Calculated properties

## tetragonal TaAl3 (tantalum trialuminide) (I4/mmm, tetragonal), D022 structure, in compression along [001], other stresses relaxed
RPBE results
true compressive stress (at 0.8% compressive strain): 2.02 GPa
true compressive stress (at 2% compressive strain): 5.15 GPa
true compressive stress (at 4% compressive strain): 10.6 GPa
true compressive stress (at 6% compressive strain): 16.1 GPa
true compressive stress (at 8% compressive strain): 21.7 GPa
true compressive stress (at 10% compressive strain): 26.8 GPa